Calculated properties

wurtzite aluminium nitride, Ge<sub>Al</sub>–H<sub>i</sub> pair, charge +1, spin 1/2, about Cs symmetry, nucleus: Al with 4 N at 1.88 to 1.90 Å, 3.96 Å from the atom with the most spin
functional: HSE06
remark: this charge is never the stable one; the isotropic part lacks core polarization
isotropic ²⁷Al hyperfine coupling a: 28.2 MHz
axial ²⁷Al hyperfine coupling b (A∥ = a + 2b): 2.83 MHz